Simulation summary

Calculations on MgZr4N6 (space group P-1) with r²SCAN yield a volumetric mass density of 5.55 g cm⁻³, an energy above the convex hull of competing phases of 23 meV per atom and a cohesive energy E_c of 6.55 eV/atom. Calculations on MgScTi6N8 (space group Fm-3m) with r²SCAN yield a volumetric mass density of 5.02 g cm⁻³, an energy above the convex hull of competing phases of 29 meV per atom, a cohesive energy E_c of 6.37 eV/atom and a density of states at the Fermi level of 0.30 per eV per atom. With r²SCAN, we obtain for beta-MgAgSb (space group P4/nmm) a volumetric mass density of 6.33 g cm⁻³, an energy above the convex hull of competing phases of 46 meV per atom, a cohesive energy E_c of 2.62 eV/atom and a density of states at the Fermi level of 0.10 per eV per atom. Calculations on MgGeSe3 (space group No. 6) with r2SCAN+rVV10 yield a volumetric mass density of 4.45 g cm⁻³, an energy above the convex hull of competing phases of 60 meV per atom and a cohesive energy E_c of 3.52 eV/atom. Calculations on V2Hg3O6 (space group No. 12) with r²SCAN yield a volumetric mass density of 6.63 g cm⁻³, an energy above the convex hull of competing phases of 43 meV per atom and a cohesive energy E_c of 4.19 eV/atom. With r2SCAN+rVV10, we obtain for (ClO2)PF6 (space group C2/c) a volumetric mass density of 2.81 g cm⁻³, an energy above the convex hull of competing phases of -9 meV per atom and a cohesive energy E_c of 3.43 eV/atom. Calculations on MgLi7Te2 (space group No. 160) with r2SCAN+rVV10 yield a volumetric mass density of 2.63 g cm⁻³, an energy above the convex hull of competing phases of 128 meV per atom, a cohesive energy E_c of 2.41 eV/atom and a density of states at the Fermi level of 0.23 per eV per atom. Calculations on In4O (space group No. 164) with r²SCAN yield a volumetric mass density of 7.09 g cm⁻³, a cohesive energy E_c of 3.08 eV/atom and a density of states at the Fermi level of 0.30 per eV per atom. Calculations on TiSc2C3 (space group No. 164) with r²SCAN yield a volumetric mass density of 4.07 g cm⁻³, an energy above the convex hull of competing phases of 227 meV per atom, a cohesive energy E_c of 6.43 eV/atom and a density of states at the Fermi level of 0.49 per eV per atom. With r²SCAN, we obtain for NbTe2 (niobium(IV) telluride) (space group No. 12) a volumetric mass density of 7.00 g cm⁻³, an energy above the convex hull of competing phases of 38 meV per atom, a cohesive energy E_c of 4.17 eV/atom and a density of states at the Fermi level of 0.53 per eV per atom. As measured, NbTe2 (hexagonal) has a density of 7.62 g/cm³. Calculations on W2HfN4 (space group No. 26) with r²SCAN yield a volumetric mass density of 12.66 g cm⁻³, an energy above the convex hull of competing phases of 54 meV per atom and a cohesive energy E_c of 7.01 eV/atom. With r2SCAN+U, we obtain for PbMnO3 (lead manganite) (space group No. 194) a volumetric mass density of 8.57 g cm⁻³ and an energy above the convex hull of competing phases of 88 meV per atom.